{"formula": "Σ3 (111)[1-10] symmetric tilt grain boundary in bcc Mo", "case": "pulled along its normal at 0 K with the lateral lattice held, 30-site bicrystal 4.5 Å across at its narrowest with boundaries 14 Å apart, 450 eV cutoff, strain counted from the clean bicrystal's length", "xc": "r2SCAN", "remark": "not fully relaxed", "radius of the largest empty sphere between nuclei at 24% strain [Å]": 3.3, "largest lateral slip between neighbouring atoms (at 24% strain) [Å]": 0.3}